DFT results

Calculations on Ba3Sb2P [P-62m] with MACE-MPA-0 (machine-learned potential) yield a bulk modulus B of 31 GPa.

With MACE-MPA-0 (machine-learned potential), we obtain for RuCo5 [Cmmm] a bulk modulus B of 201 GPa.

With PBEsol, we obtain for VCu [P4/mmm] a bulk modulus B of 188 GPa.

With MACE-MPA-0 (machine-learned potential), we obtain for Fe5Pt4Mn [Pmmm] a bulk modulus B of 169 GPa.

Calculations on Mg2InBi5 [I4/mmm] with PET-OMat-S (machine-learned potential) (remark: doubtful: it relaxed to a cell whose proportions differ from the given one's by over 8%) yield a bulk modulus B of 43 GPa.

With PBEsol, we obtain for LaPd6Pb [P4/mmm] a bulk modulus B of 143 GPa.

With PBEsol, we obtain for Ba4BiTe2I [I4/mmm] a bulk modulus B of 28 GPa.

With PBEsol, we obtain for ZrVCu2Sn4 [P4mm] (on the lattice of ZrVCu2Ge4) a bulk modulus B of 268 GPa.

With MACE-MPA-0+D3(BJ) (machine-learned potential), we obtain for Cs4Ag2AsP [Amm2] a bulk modulus B of 21 GPa.

Calculations on Ag3TlGa2Te6 [I-4] with PBEsol yield a bulk modulus B of 46 GPa.

With PBEsol, we obtain for As [Pm-3m] a bulk modulus B of 89 GPa. Experimentally, As (R-3m) has a bulk modulus of 59 GPa.

With PET-OMat-S+D3(BJ) (machine-learned potential), we obtain for MgCu2TiTe4 [I-42m] a bulk modulus B of 53 GPa.

With r2SCAN, we obtain for ScOs2Ge2 [I4/mmm] a bulk modulus B of 174 GPa.

Calculations on NbVPd6 [P-6m2] with MACE-MPA-0 (machine-learned potential) yield a bulk modulus B of 176 GPa.

With EAM (force field), we obtain for FePd8 [I4/mmm] a bulk modulus B of 198 GPa.

Calculations on InAlSbAs [P3m1] with SevenNet-0 (machine-learned potential) yield a bulk modulus B of 48 GPa.

With PET-OMat-S (machine-learned potential), we obtain for HgCdSeTe [Fmm2] a bulk modulus B of 37 GPa.

Calculations on La3Tl4Sn2 [C2/m] with PET-OMat-S (machine-learned potential) yield a bulk modulus B of 47 GPa.

With PBEsol, we obtain for BaCa2Zn2CdSn [R3m] a bulk modulus B of 32 GPa.

With r²SCAN+D3(BJ), we obtain for TiNb3S4Se4 [P3m1] a bulk modulus B of 48 GPa.

Calculations on MgZn3C4N8 [R-3m] with r2SCAN yield a bulk modulus B of 120 GPa.

Calculations on Cd2Al [Immm] with r2SCAN yield a bulk modulus B of 52 GPa.

With MACE-MPA-0 (machine-learned potential), we obtain for Co3Pt5 [P4/mmm] a bulk modulus B of 248 GPa.

Calculations on InMgTiCl6 [P312] (on the lattice of InCdTiCl6) with SevenNet-l3i5 (machine-learned potential) yield a bulk modulus B of 13 GPa.

With PBEsol, we obtain for Fr3CuAg2Bi2 [P-1] (P-1 order with 33% unlike pairs) a bulk modulus B of 17 GPa.

Calculations on Hf8Ru3Pd [P4/mmm] with PET-OMat-S (machine-learned potential) yield a bulk modulus B of 144 GPa.

With EAM (force field), we obtain for TaPd8 [I4/mmm] a bulk modulus B of 169 GPa.

With PET-OMat-S (machine-learned potential), we obtain for Sn2PbCdS4 [Cmmm] a bulk modulus B of 57 GPa.

Calculations on BaTiS4 [C2/c] with MACE-MPA-0 (machine-learned potential) yield a bulk modulus B of 37 GPa.

With PBEsol, we obtain for PdGa [Pm-3m] a bulk modulus B of 162 GPa.

Calculations on Ti2CuAl [Pmmm] with EAM (force field) (remark: doubtful: it relaxed to a cell whose proportions differ from the given one's by over 8%) yield a bulk modulus B of 95 GPa.

With r2SCAN, we obtain for NbAu2 [P6/mmm] a bulk modulus B of 196 GPa.